DFT results

LAK predicts that Ta4Nb4SiCN4 (C222) (remark: doubtful: it includes the strain energy of another functional's geometry) has an E_mix (ref. Ta2Nb2CN2 and Ta2Nb2SiN2, both I-4m2) of 2.895 meV per atom.